First-principles data

| crystal | symmetry | theory | result |
|---|---|---|---|
| NbTaNa2O6 | C2, monoclinic | DFT-PBEsol | mh* (harmonic average over directions) 2.386 m0 |
| AlGaPSb | P3m1, trigonal | MACE-MPA-0 (machine-learned potential) | Voigt–Reuss–Hill shear modulus 30.91 GPa; Young's modulus E in the Hill approximation 79.39 GPa; elastic stiffness constant C11 97.29 GPa; elastic stiffness constant C12 43.18 GPa; elastic stiffness constant C13 35.72 GPa; elastic stiffness constant C33 130.0 GPa |